DFT results

| Crystal | Case | Functional | Remark | Oxygen-17 quadrupolar coupling C_Q [MHz] |
|---|---|---|---|---|
| amorphous In-Ga-Zn-O (In:Ga:Zn = 1:2:1) | O atom (bonded to 1 In, 2 Ga and 1 Zn at 1.88 to 2.22 Å), defect-free, quenched sample 8 | LAK on r2SCAN geometries | such values missed their lab check; a learned potential made the glass | 2.16 |
| amorphous In-Zn oxide (In:Zn = 1:2) | O atom (bonded to 2 In and 2 Zn; to 1 In and 2 Zn without the defect; 3.96 Å from the defect) at an O vacancy (charge +2; the missing O was bonded to 1 In and 3 Zn; nearest metals Zn at 2.0 Å, Zn at 2.1 Å, Zn at 2.5 Å, In at 2.8 Å and In at 2.9 Å) | LAK on r2SCAN geometries | such values missed their lab check; a learned potential made the glass; includes a lasting rearrangement of the glass | 1.39 |